Calculated properties

Task: estimate the DFT-r2SCAN result for CaCu3Cr4O12 [Im-3].
Answer: maximum spin magnetic moment on a single atom 2.570 μ_B

Task: estimate the DFT-PBE result for cubic BaTiO3 [Pm-3m] (+0.5% uniaxial strain along [110]).
Answer: computed minimum direct band gap 1.900 eV
When unstrained BaTiO3 (Pm-3m) is measured, the band gap is 3.41 eV (thermal gap from high-temperature equilibrium conductivity (above 600 C), conductivity minimum vs PO2).

Task: estimate the optB88-vdW result for ordered TaMoSe0.5Te3.5 [Pm, No. 6].
Answer: electronic density of states near the Fermi level (within about 0.4 eV) 0.467 states/eV per atom

Q: What does DFT-PBE give for YLuAl2O6 [P-3m1, No. 164] (+1.6% biaxial strain in the (10-10) plane, other dimensions held)?
A: The computed minimum direct band gap is 3.635 eV.

Task: estimate the DFT-PBE result for Ta2MoOs [Fm-3m] (remark: without LO-TO splitting).
Answer: highest optical phonon frequency at Γ 226 cm^-1

Task: estimate the DFT-PBE result for Al7PAs6 [Imm2] (+1% biaxial strain in the (001) plane).
Answer: strain energy 1.503 meV atom⁻¹ and average in-plane stress (tensile positive) 1.060 GPa

Task: estimate the LDA+U result for LiBaBiTeO6 [F-43m, No. 216].
Answer: average volume per atom 12.1 Å^3/atom

Task: estimate the vdW-DF-cx result for AuAlPCl [R3m, No. 160].
Answer: ΔEf -0.32 eV per atom

Task: estimate the DFT-PBE result for MnO2 [P42nm, No. 102].
Answer: total magnetic moment per atom 0.00 Bohr magnetons per atom

Task: estimate the SevenNet-l3i5 (machine-learned potential) result for AgScP2O7 [I-4m2, No. 119] (at 2.5 GPa).
Answer: average volume per atom 10.6 Å^3/atom

Q: What does rev-vdW-DF2 give for ordered MoSSe0.5Te0.5 [P3m1, No. 156] (-2% biaxial strain in the (0001) plane)?
A: The computed minimum direct band gap is 1.165 eV.

Task: estimate the DFT (LDA) result for berthierite (FeSb2S4) [Pnma, No. 62] (remark: doubtful: the gap is so narrow that the bands may be crossed or inverted).
Answer: computed minimum direct band gap 0.457 eV

Q: What does EAM (force field) give for Co10NiCu [P3m1, No. 156] (+1.6% biaxial strain in the (0001) plane)?
A: The average volume per atom is 11.4 Å^3/atom.

Task: estimate the DFT-PBEsol result for BaNiS2 [P4/nmm, No. 129] (-1% uniaxial strain along [110]).
Answer: strain energy 1.039 meV atom⁻¹ and σ (uniaxial, tension positive) -1.528 GPa

Q: What does revPBE give for hexagonal Rb3Bi (remark: doubtful: it includes the strain energy of another functional's geometry)?
A: The ΔEf is -0.21 eV per atom.

Q: What does GFN1-xTB (tight binding) give for Ti2HfO5 [Cm, No. 8] (-1.2% biaxial strain in the (001) plane)?
A: The electronic density of states near the Fermi level (within about 0.4 eV) is 0.892 states/eV per atom, the strain energy is 1.487 meV atom⁻¹ and the average in-plane stress (tensile positive) is -2.525 GPa.

Q: What does DFT (LDA) give for CdZn2O3 [Cm] (+2.25% uniaxial strain along [100]) (remark: doubtful: the gap is so narrow that the bands may be crossed or inverted)?
A: The computed minimum direct band gap is 0.131 eV.

Q: What does DFT-PBE give for Al5NP4 [R3m, No. 160]?
A: The effective mass of electrons is 0.21 m_0.

Task: estimate the DFT (LDA) result for δ-WN [P-6m2, No. 187].
Answer: cell parameter a 2.827 Å, c-axis length 2.858 Å, D_calc 16.61 g/cm3, mean distance to the closest neighbouring atom 2.169 Å, minimum distance from N to its nearest neighbors 2.169 Å and longest N bond length in the first coordination shell 2.169 Å
Measurements on it find a = 2.893, c = 2.826 Å (delta, hexagonal) and a density of 15940 kg/m³ (hexagonal).

Q: What does revPBE give for GaFe3O6 [R3]?
A: The total magnetic moment per atom is 0.50 Bohr magnetons per atom.

Q: What does DFT (LDA) give for AuTlO2 [P4mm]?
A: The average volume per atom is 14.3 Å^3/atom.

Task: estimate the DFT (LDA) result for Au3AlGa2S3Se3 [Cm, No. 8].
Answer: electronic density of states near the Fermi level (within about 0.4 eV) 0.214 states/eV per atom

Q: What does DFT-r2SCAN give for ordered Sn0.125Ge0.625Si0.25 [P3m1, No. 156]?
A: The average volume per atom is 23.5 Å^3/atom.

Q: What does DFT-PBEsol give for Li4TiO4 [Cmcm, No. 63] (+6.75% shear strain between [001] and [010]) (remark: doubtful)?
A: The effective mass of electrons is 3.71 m_0.